PBEsol on HSE06 geometries run on ordered Hf0.5Zr0.5O2 (Pc, monoclinic), manganese substituting for hafnium (Mn_Hf), spin-3/2 center of approximate C1 symmetry in the 0 charge state, polar o-phase, Hf and Zr ordered on alternate (001) planes finished: total hafnium spin population = 0.01 electrons, total manganese spin population = 2.78 electrons, total oxygen spin population = 0.17 electrons, total zirconium spin population = 0.03 electrons
HSE06 run on baddeleyite-type HfO2, titanium substituting for hafnium neighboring zirconium substituting for hafnium (Ti_Hf–Zr_Hf), +1 charge state, S = 1/2, symmetry close to C1 finished: total hafnium spin population = -0.02 electrons, total oxygen spin population = 1.06 electrons, total titanium spin population = -0.04 electrons, total zirconium spin population = -0.01 electrons